aqueous oxidation of the Si-Si bond of SiH2(OH)-Si(SiH3)(GeH3)2 (a cluster model of SiGe) by HO2⁻, explicit solvation by 3 extra waters, 1 molar etchant, oxidation in more than one elementary step by B3LYP-D4/C-PCM (remark: this method missed its lab check) -> ΔG at 25 °C from the lower to the upper of the two points defining the ωB97M-V barrier 35.3 kJ mol⁻¹
the aqueous cleavage of the Si-O bond of Si(OH)2-O in the ring Si(OH)2O(SiH2O)3 (a cluster model of SiO2) by F⁻, 3 further explicit waters, etchant at 1 mol/L, associative path by B3LYP-D4/C-PCM (remark: this method missed its lab check) -> ΔG at 25 °C from the lower to the upper of the two points defining the ωB97M-V barrier 71.5 kJ mol⁻¹
tin–oxygen bond rupture by H$_{2}$O$_{2}$ in water, with the oxygen–oxygen bond preserved, for the Sn(OH)$_{3}$–OSi(OH)$_{3}$ cluster representing tin silicate, explicit solvation by 3 further H2O, 1 mol dm⁻³ etchant, mechanism in which the metal first coordinates the new ligand by B3LYP-D4/C-PCM (remark: this method missed its lab check; the metal has fewer neighbors than in many solids, so may react far more easily than its film; the metal may hold too few waters; ωB97M-V's barriers on metals are below measured ones; forms with a further bridge, which can be much lower, were left out) -> ΔG at 25 °C from the lower to the upper of the two points defining the ωB97M-V barrier 43.2 kJ mol⁻¹
aqueous cleavage of the Si-F bond of Si(OH)3-F by water (helped by F⁻), explicit solvation by 3 further H2O, 1 mol dm⁻³ etchant, by an associative mechanism by B3LYP-D4/C-PCM (remark: this method missed its lab check) -> ΔG at 25 °C from the lower to the upper of the two points defining the ωB97M-V barrier 50.4 kJ mol⁻¹
the aqueous cleavage of the Si-O bond of Si(CH3)(OH)2-OSiH3 (a cluster model of a low-k organosilicate) by H2F3⁻, 3 further explicit waters, etchant at 1 mol/L, associative path by B3LYP-D4/C-PCM (remark: this method missed its lab check) -> ΔG at 25 °C from the lower to the upper of the two points defining the ωB97M-V barrier 63.6 kJ mol⁻¹
aqueous-phase scission of the gallium–oxygen bond in Ga(OH)F(H$_{2}$O)-OGa(OH)$_{2}$(H$_{2}$O) (a molecular model for Ga$_{2}$O$_{3}$) by the OH⁻ ion, 3 additional explicit water molecules, 1 M etchant, hydrolysis by B3LYP-D4/C-PCM (remark: this method missed its lab check; the metal has fewer neighbors than in many solids, so may react far more easily than its film; the metal may hold too few waters; ωB97M-V's barriers on metals are below measured ones; forms with a further bridge, which can be much lower, were left out) -> ΔG at 25 °C from the lower to the upper of the two points defining the ωB97M-V barrier 25.8 kJ mol⁻¹
aqueous cleavage of the Ge-O bond of Ge(GeH3)3-OGeH3 (a cluster model of germanium's native oxide) by water, +3 explicit H2O, pure H2O, direct, no adduct by B3LYP-D4/C-PCM (remark: this method missed its lab check) -> ΔG at 25 °C from the lower to the upper of the two points defining the ωB97M-V barrier 94.4 kJ mol⁻¹
aqueous cleavage of the Hf-O bond of Hf(OH)3-OHf(OH)3 (a cluster model of HfO2) by oxalic acid, explicit solvation by 3 further H2O, 1 mol dm⁻³ etchant, mechanism in which the metal first coordinates the new ligand by B3LYP-D4/C-PCM (remark: this method missed its lab check; rough, as its top isn't a saddle; the metal has fewer neighbors than in many solids, so may react far more easily than its film; the metal may hold too few waters; ωB97M-V's barriers on metals are below measured ones; forms with a further bridge, which can be much lower, were left out) -> ΔG at 25 °C from the lower to the upper of the two points defining the ωB97M-V barrier 50.6 kJ mol⁻¹
aqueous Si–N bond cleavage in Si(NH$_{2}$)$_{2}$F-NHSiH$_{3}$ (Si3N4 cluster model) by H2O with the assistance of NH$_{3}$, explicit solvation by 3 further H2O, 1 mol dm⁻³ etchant, by an associative mechanism by B3LYP-D4/C-PCM (remark: this method missed its lab check; probably overstates the barrier, as another protonated group would leave first; another path, with a much lower barrier, may be taken instead; ωB97M-V's Si-N barriers are far below those from measured etch rates) -> ΔG at 25 °C from the lower to the upper of the two points defining the ωB97M-V barrier 41.7 kJ mol⁻¹
the aqueous oxidation of the Ge-H bond of GeH2(GeH3)-H (a cluster model of germanium) by HO2⁻, 3 further explicit waters, etchant at 1 mol/L, one-step oxidation by B3LYP-D4/C-PCM (remark: this method missed its lab check; B3LYP-D4 and ωB97M-V disagree, so the saddle may be misplaced; ωB97M-V's barriers for Ge and SiGe are far above those from measured etch rates) -> ΔG at 25 °C from the lower to the upper of the two points defining the ωB97M-V barrier 109.3 kJ mol⁻¹
aqueous cleavage of the Ge-H bond of GeH(GeH3)2-H (a cluster model of germanium) by acid hydrolysis with H3O⁺, direct reaction in 1 M etchant without forming an adduct, 3 extra explicit solvent waters by B3LYP-D4/C-PCM (remark: this method missed its lab check; ωB97M-V's barriers for Ge and SiGe are far above those from measured etch rates) -> ΔG at 25 °C from the lower to the upper of the two points defining the ωB97M-V barrier 137.4 kJ mol⁻¹
Y–O bond cleavage in Y(OH)$_{2}$(H$_{2}$O)-OY(OH)$_{2}$(H$_{2}$O) (a cluster model of Y$_{2}$O$_{3}$) by H$_{3}$PO$_{4}$ in aqueous solution, explicit solvation by 3 further H2O, 1 mol dm⁻³ etchant, mechanism in which the metal first coordinates the new ligand by B3LYP-D4/C-PCM (remark: this method missed its lab check; the metal has fewer neighbors than in many solids, so may react far more easily than its film; the metal may hold too few waters; ωB97M-V's barriers on metals are below measured ones; forms with a further bridge, which can be much lower, were left out) -> ΔG at 25 °C from the lower to the upper of the two points defining the ωB97M-V barrier 48.4 kJ mol⁻¹
aqueous Si-N bond scission in Si(NHSiH$_{3}$)$_{2}$F-NHSiH$_{3}$ (a cluster representing silicon nitride) by HF in the presence of H$_{3}$O⁺, 1 M pre-complexed etchant, +3 explicit H2O, associative route by B3LYP-D4/C-PCM (remark: this method missed its lab check; ωB97M-V's Si-N barriers are far below those from measured etch rates) -> ΔG at 25 °C from the lower to the upper of the two points defining the ωB97M-V barrier 37.4 kJ mol⁻¹
aqueous-phase scission of the silicon–germanium bond in Si(GeH$_{3}$)$_{3}$-GeH$_{3}$ (a molecular model for SiGe) by the HF$_{2}$⁻ ion, explicit solvation by 3 further H2O, 1 mol dm⁻³ etchant, by an associative mechanism by B3LYP-D4/C-PCM (remark: this method missed its lab check; ωB97M-V's barriers for Ge and SiGe are far above those from measured etch rates) -> ΔG at 25 °C from the lower to the upper of the two points defining the ωB97M-V barrier 126.7 kJ mol⁻¹
Si–O bond scission by aqueous HF in the presence of H$_{3}$O⁺ for the SiH$_{3}$–OSiH$_{3}$ cluster model of hydrogen silsesquioxane (HSQ), 1 M pre-complexed etchant, +3 explicit H2O, associative route by B3LYP-D4/C-PCM (remark: this method missed its lab check) -> ΔG at 25 °C from the lower to the upper of the two points defining the ωB97M-V barrier 63.8 kJ mol⁻¹
F⁻ attack on SiF$_{3}$–OB(OH)$_{2}$ with Si–O bond rupture in water (molecular model of borosilicate glass), explicit solvation by 3 further H2O, 1 mol dm⁻³ etchant, by an associative mechanism by B3LYP-D4/C-PCM (remark: this method missed its lab check) -> ΔG at 25 °C from the lower to the upper of the two points defining the ωB97M-V barrier 32.4 kJ mol⁻¹
Ge(SiH$_{3}$)$_{3}$-H + H2O (aqueous Ge-H cleavage, SiGe cluster model), +3 explicit H2O, pure H2O, direct, no adduct by B3LYP-D4/C-PCM (remark: this method missed its lab check; ωB97M-V's barriers for Ge and SiGe are far above those from measured etch rates) -> ΔG at 25 °C from the lower to the upper of the two points defining the ωB97M-V barrier 199.3 kJ mol⁻¹
Si–O bond scission by the F⁻ ion in water for the SiH$_{2}$(OH)–OSiH$_{3}$ cluster model of hydrogen silsesquioxane (HSQ), explicit solvation by 3 further H2O, 1 mol dm⁻³ etchant, by an associative mechanism by B3LYP-D4/C-PCM (remark: this method missed its lab check; rough, as its top isn't a saddle) -> ΔG at 25 °C from the lower to the upper of the two points defining the ωB97M-V barrier 68.6 kJ mol⁻¹
aqueous cleavage of the Si-Si bond of SiH3-SiH3 (a cluster model of silicon) by water (helped by HF), direct reaction in 1 M etchant without forming an adduct, 3 extra explicit solvent waters by B3LYP-D4/C-PCM (remark: this method missed its lab check) -> ΔG at 25 °C from the lower to the upper of the two points defining the ωB97M-V barrier 151.3 kJ mol⁻¹
the aqueous cleavage of the Si-O bond of Si(OH)3-OTi(OH)3 (a cluster model of a silicate of Ti) by OH⁻, 3 further explicit waters, etchant at 1 mol/L, associative path by B3LYP-D4/C-PCM (remark: this method missed its lab check; the metal has fewer neighbors than in many solids, so may react far more easily than its film; the metal may hold too few waters; forms with a further bridge, which can be much lower, were left out) -> ΔG at 25 °C from the lower to the upper of the two points defining the ωB97M-V barrier 88.8 kJ mol⁻¹
the aqueous cleavage of the Ga-P bond of Ga(OH)2(H2O)-PH2 (a cluster model of GaP) by acid hydrolysis with H3O⁺, 3 further explicit waters, etchant at 1 mol/L, hydrolysis by B3LYP-D4/C-PCM (remark: this method missed its lab check; the metal has fewer neighbors than in many solids, so may react far more easily than its film; the metal may hold too few waters; ωB97M-V's barriers on metals are below measured ones) -> ΔG at 25 °C from the lower to the upper of the two points defining the ωB97M-V barrier 58.6 kJ mol⁻¹
Si–Si bond oxidation in Si(SiH$_{3}$)$_{2}$(OH)-SiH$_{3}$ (Si cluster model) by aqueous HO$_{2}$⁻, explicit solvation by 6 extra waters, 1 molar etchant, oxidation in more than one elementary step by B3LYP-D4/C-PCM (remark: this method missed its lab check) -> ΔG at 25 °C from the lower to the upper of the two points defining the ωB97M-V barrier 52.1 kJ mol⁻¹
Ge–Ge bond scission by OH⁻ in water for the germanium model cluster GeH(GeH$_{3}$)(OH)–GeH$_{3}$, explicit solvation by 3 further H2O, 1 mol dm⁻³ etchant, by an associative mechanism by B3LYP-D4/C-PCM (remark: this method missed its lab check; ωB97M-V's barriers for Ge and SiGe are far above those from measured etch rates) -> ΔG at 25 °C from the lower to the upper of the two points defining the ωB97M-V barrier 84.9 kJ mol⁻¹
aqueous-phase scission of the germanium–silicon bond in Ge(SiH$_{3}$)$_{2}$F-SiH$_{3}$ (a molecular model for SiGe) by the OH⁻ ion, explicit solvation by 3 further H2O, 1 mol dm⁻³ etchant, by an associative mechanism by B3LYP-D4/C-PCM (remark: this method missed its lab check; ωB97M-V's barriers for Ge and SiGe are far above those from measured etch rates) -> ΔG at 25 °C from the lower to the upper of the two points defining the ωB97M-V barrier 135.1 kJ mol⁻¹